HSE06 on r²SCAN geometries predicts that an O atom (bonded to 1 In and 2 Ga; 3.48 Å from the defect) at an O vacancy (charge 0; the missing O was bonded to 2 In, 1 Ga and 1 Zn; nearest metals Zn at 1.8 Å, In at 1.8 Å, Ga at 2.3 Å, In at 2.6 Å and Zn at 3.3 Å) in amorphous In-Ga-Zn-O (In:Ga:Zn = 1:3:6) (remark: such values missed their lab check; a learned potential made the glass; it may ionize in a larger cell) has a ¹⁷O quadrupole coupling constant (C_Q) of 4.54 MHz.

HSE06 on r²SCAN geometries predicts that an O atom (bonded to 2 In and 1 Ga; 3.87 Å from the defect) at interstitial H (charge +1; as a hydroxyl; nearest metals Ga at 2.5 Å, Ga at 2.6 Å, In at 2.6 Å, Ga at 2.9 Å and Zn at 3.1 Å) in InGaZnO4 in the amorphous state (remark: such values missed their lab check; a learned potential made the glass) has a ¹⁷O quadrupole coupling constant (C_Q) of 6.12 MHz.

r2SCAN gives an O atom (bonded to 1 In, 1 Ga and 2 Zn; 3.93 Å from the defect) at interstitial H (charge -1; as H on metal; nearest metals Ga at 1.7 Å, Zn at 1.7 Å, Ga at 2.5 Å, Zn at 2.7 Å and Ga at 3.0 Å) in amorphous In-Ga-Zn-O (In:Ga:Zn = 1:2:1) (remark: such values missed their lab check; a learned potential made the glass; usually not the lowest form at this charge; includes a lasting rearrangement of the glass) a ¹⁷O quadrupole coupling constant (C_Q) of 3.03 MHz and a ηQ of 0.74.

r2SCAN gives an O atom (bonded to 1 In, 1 Ga and 1 Zn; 3.51 Å from the defect) at interstitial H (charge +1; as a hydroxyl; nearest metals Ga at 2.4 Å, Ga at 2.6 Å, In at 2.8 Å, Zn at 3.1 Å and In at 3.3 Å) in amorphous In-Ga-Zn oxide (In:Ga:Zn = 1:1:2) (remark: such values missed their lab check; a learned potential made the glass) a ¹⁷O quadrupole coupling constant (C_Q) of 5.67 MHz and a ηQ of 0.59.

LAK on r²SCAN geometries gives an O atom (bonded to 3 In at 2.07 to 2.14 Å) in In2O3 in the amorphous state (defect-free, quenched sample 1) (remark: such values missed their lab check; a learned potential made the glass) a ¹⁷O quadrupole coupling constant (C_Q) of -3.80 MHz.

r2SCAN predicts that an O atom (bonded to 2 Ga and 1 Zn; to 1 In, 2 Ga and 1 Zn without the defect; 2.36 Å from the defect) at an O vacancy holding two H (charge 0; as two H on metals; the missing O was bonded to 2 In, 1 Ga and 1 Zn; nearest metals In at 1.6 Å, Ga at 1.8 Å, Zn at 2.7 Å, In at 3.3 Å and Ga at 3.8 Å) in amorphous In-Ga-Zn-O (In:Ga:Zn = 1:3:2) (remark: such values missed their lab check; a learned potential made the glass; the structure isn't a minimum in HSE06; includes a lasting rearrangement of the glass) has a ¹⁷O quadrupole coupling constant (C_Q) of 4.46 MHz and a ηQ of 0.16.

HSE06 on r²SCAN geometries predicts that an O atom (bonded to 3 In at 2.04 to 2.10 Å) in amorphous In-Zn oxide (In:Zn = 5:1) (defect-free, quenched sample 2) (remark: such values missed their lab check; a learned potential made the glass; the sign means little, as η is near 1) has a ¹⁷O quadrupole coupling constant (C_Q) of 5.06 MHz.

HSE06 on r²SCAN geometries gives an O atom (neighbours Zn at 1.88 Å (which has 4 O), In at 2.05 Å (4 O), In at 2.17 Å (6 O); 2.76 Å from the defect) at interstitial H (charge -1; as H on metal; nearest metals In at 2.0 Å, In at 2.0 Å, In at 2.3 Å, Zn at 3.0 Å and Zn at 3.0 Å) in amorphous In-Ga-Zn-O (In:Ga:Zn = 4:2:3) (remark: such values missed their lab check; a learned potential made the glass; usually not the lowest form at this charge; includes a lasting rearrangement of the glass) a ¹⁷O quadrupole coupling constant (C_Q) of 3.59 MHz and a ηQ of 0.29.

LAK on r²SCAN geometries gives an O atom (bonded to 1 Ga and 3 Zn; 2.94 Å from the defect) at an O vacancy holding two H (charge 0; as two H on metals; the missing O was bonded to 1 Ga and 2 Zn; nearest metals Zn at 1.8 Å, Zn at 1.9 Å, Ga at 2.4 Å, Zn at 3.3 Å and Ga at 3.3 Å) in amorphous In-Ga-Zn oxide (In:Ga:Zn = 1:1:4) (remark: such values missed their lab check; a learned potential made the glass; the sign means little, as η is near 1) a ¹⁷O quadrupole coupling constant (C_Q) of -2.26 MHz.

LAK on r²SCAN geometries gives an O atom (neighbours Ga at 1.84 Å (which has 4 O), Ga at 2.05 Å (5 O), Zn at 2.07 Å (5 O), In at 2.30 Å (4 O); 2.94 Å from the defect) at interstitial H (charge -1; as H on metal; nearest metals In at 1.7 Å, Ga at 2.9 Å, In at 3.0 Å, In at 3.4 Å and In at 3.4 Å) in amorphous In-Ga-Zn-O (In:Ga:Zn = 3:1:2) (remark: such values missed their lab check; a learned potential made the glass; usually not the lowest form at this charge) a ¹⁷O quadrupole coupling constant (C_Q) of -3.04 MHz and a ηQ of 0.57.

r2SCAN gives an O atom (bonded to 1 In and 3 Zn; 3.12 Å from the defect) (the higher in coupling of 2 such) at interstitial H (charge -1; as H on metal; nearest metals Zn at 1.6 Å, In at 2.1 Å, Ga at 2.7 Å, Zn at 2.8 Å and In at 3.2 Å) in amorphous In-Ga-Zn oxide (In:Ga:Zn = 2:1:1) (remark: such values missed their lab check; a learned potential made the glass; usually not the lowest form at this charge) a ¹⁷O quadrupole coupling constant (C_Q) of 2.01 MHz and a ηQ of 0.88.

HSE06 on r²SCAN geometries gives an O atom (bonded to 3 Ga at 1.86 to 2.02 Å) in amorphous Ga2O3 (defect-free, quenched sample 4) (remark: such values missed their lab check; a learned potential made the glass) a ¹⁷O quadrupole coupling constant (C_Q) of 6.03 MHz.

HSE06 on r²SCAN geometries gives an O atom (of a hydroxyl; neighbours In at 2.10 Å (which has 6 O), In at 2.17 Å (5 O); H at 0.966 Å; 0.97 Å from the defect) at interstitial H (charge -1; as a hydroxyl; nearest metals In at 2.4 Å, In at 2.5 Å, In at 2.6 Å, Ga at 2.8 Å and In at 3.1 Å) in non-crystalline In-Ga oxide of metal composition In:Ga = 2:1 (remark: such values missed their lab check; a learned potential made the glass; the structure isn't a minimum in HSE06; it may ionize in a larger cell; metals trap two of the electrons, and in HSE06 such forms are almost never as stable as charge +1) a ¹⁷O quadrupole coupling constant (C_Q) of -6.30 MHz and a ηQ of 0.65.

LAK on r²SCAN geometries gives an O atom (bonded to 3 In and 1 Ga; to 2 In and 1 Ga without the defect; 3.78 Å from the defect) at interstitial H (charge -1; as a hydroxyl; nearest metals In at 2.6 Å, In at 2.6 Å, In at 2.7 Å, Ga at 2.8 Å and In at 2.8 Å) in amorphous In-Ga-Zn-O (In:Ga:Zn = 2:2:1) (remark: such values missed their lab check; a learned potential made the glass; it may ionize in a larger cell; metals trap two of the electrons, and in HSE06 such forms are almost never as stable as charge +1; the sign means little, as η is near 1) a ¹⁷O quadrupole coupling constant (C_Q) of -3.74 MHz.

r²SCAN with semicore states predicts that an O atom (bonded to 3 Ga at 1.83 to 2.03 Å) in non-crystalline Ga-Zn oxide of metal composition Ga:Zn = 2:1 (defect-free, quenched sample 1) (remark: such values missed their lab check; a learned potential made the glass) has a ¹⁷O quadrupole coupling constant (C_Q) of 5.92 MHz.

LAK on r²SCAN geometries predicts that an O atom (bonded to 1 In, 1 Ga and 2 Zn; 3.92 Å from the defect) at interstitial H (charge -1; as a hydroxyl; nearest metals Zn at 2.6 Å, In at 2.7 Å, In at 2.7 Å, Zn at 2.9 Å and In at 2.9 Å) in amorphous In-Ga-Zn-O (In:Ga:Zn = 2:1:2) (remark: such values missed their lab check; a learned potential made the glass; it may ionize in a larger cell; metals trap two of the electrons, and in HSE06 such forms are almost never as stable as charge +1) has a ¹⁷O quadrupole coupling constant (C_Q) of -2.15 MHz.

HSE06 on r²SCAN geometries gives an O atom (bonded to 2 In and 2 Zn at 1.98 to 2.11 Å) in amorphous In-Zn oxide (In:Zn = 1:1) (defect-free, quenched sample 2) (remark: such values missed their lab check; a learned potential made the glass) a ¹⁷O quadrupole coupling constant (C_Q) of 2.47 MHz.

LAK on r²SCAN geometries predicts that an O atom (bonded to 3 In and 1 Ga at 1.98 to 2.32 Å) in non-crystalline In-Ga oxide of metal composition In:Ga = 1:1 (defect-free, quenched sample 1) (remark: such values missed their lab check; a learned potential made the glass) has a ¹⁷O quadrupole coupling constant (C_Q) of 2.23 MHz.

r2SCAN predicts that an O atom (bonded to 4 Zn; 3.21 Å from the defect) at an O vacancy holding one H (charge +1; as H on metal; the missing O was bonded to 2 In and 2 Zn; nearest metals In at 2.1 Å, Zn at 2.2 Å, In at 2.5 Å, Zn at 2.7 Å and Zn at 2.7 Å) in amorphous In-Zn oxide (In:Zn = 1:3) (remark: such values missed their lab check; a learned potential made the glass) has a ¹⁷O quadrupole coupling constant (C_Q) of 4.62 MHz and a ηQ of 0.08.

r2SCAN gives an O atom (bonded to 3 In at 2.02 to 2.20 Å) in amorphous In-Ga-Zn-O (In:Ga:Zn = 4:1:1) (defect-free, quenched sample 1) (remark: such values missed their lab check; a learned potential made the glass) a ¹⁷O quadrupole coupling constant (C_Q) of 5.53 MHz and a ηQ of 0.18.

LAK on r²SCAN geometries predicts that an O atom (bonded to 2 In and 2 Zn at 1.93 to 2.32 Å) in amorphous In-Ga-Zn-O (In:Ga:Zn = 5:1:6) (defect-free, quenched sample 4) (remark: such values missed their lab check; a learned potential made the glass) has a ¹⁷O quadrupole coupling constant (C_Q) of 2.68 MHz.

r²SCAN with semicore states gives an O atom (bonded to 4 Zn at 1.95 to 2.03 Å) in non-crystalline In-Zn oxide of metal composition In:Zn = 1:5 (defect-free, quenched sample 1) (remark: such values missed their lab check; a learned potential made the glass) a ¹⁷O quadrupole coupling constant (C_Q) of -2.12 MHz.

HSE06 on r²SCAN geometries predicts that an O atom (bonded to 4 In; 3.89 Å from the defect) at an O vacancy (charge +2; the missing O was bonded to 3 In; nearest metals In at 2.3 Å, In at 2.4 Å, In at 2.5 Å, In at 2.8 Å and Ga at 3.7 Å) in amorphous In-Ga oxide (In:Ga = 3:1) (remark: such values missed their lab check; a learned potential made the glass; the sign means little, as η is near 1) has a ¹⁷O quadrupole coupling constant (C_Q) of -2.14 MHz.

HSE06 on r²SCAN geometries predicts that an O atom (bonded to 3 Ga; 3.52 Å from the defect) at an O vacancy holding two H (charge 0; as two H on metals; the missing O was bonded to 2 Ga and 2 Zn; nearest metals Zn at 1.8 Å, Ga at 2.0 Å, Ga at 2.1 Å, Zn at 2.3 Å and Ga at 3.3 Å) in non-crystalline Ga-Zn oxide of metal composition Ga:Zn = 5:1 (remark: such values missed their lab check; a learned potential made the glass; the sign means little, as η is near 1) has a ¹⁷O quadrupole coupling constant (C_Q) of -4.25 MHz.